DFT results

According to r²SCAN, interstitial N at the Σ3 (111)[1-10] symmetric tilt grain boundary in bcc Mo (one N atom per 0.17 nm² of boundary, pulled along its normal at 0 K with the lateral lattice held, 30-site bicrystal 4.5 Å across at its narrowest with boundaries 14 Å apart) (remark: a rearranged structure's, as it gave way in part first, so it may depend much on the loading steps) has a mean lateral stress (at the highest normal stress, tension positive) of 20.1 GPa and a shear stress on the boundary plane (at the highest normal stress) of 0.0 GPa.